DFT results

According to transition-state theory on ωB97M-V//r2SCAN+rVV10, tetrakis(dimethylamido)hafnium adsorbed on a full inhibitor layer of 1,3-dimethylimidazol-2-ylidene (bound by IMe + H* → C5H9N2*; 0.7 per nm²) on a-SiO2 (4.1 OH/nm²) (surface cell area 1.45 nm²) (remark: not checked against measurements; one patch of a glass that a learned potential made; the slab has a lower form; with estimated vibrations) has a Arrhenius activation energy of molecular desorption (250 °C) of 1.35 eV, a log10 of the rate constant of molecular desorption in s⁻¹ (150 °C) of 6.1, a log10 of the rate constant of molecular desorption in s⁻¹ (250 °C) of 9.2 and a log10 of the rate constant of molecular desorption in s⁻¹ (350 °C) of 11.3.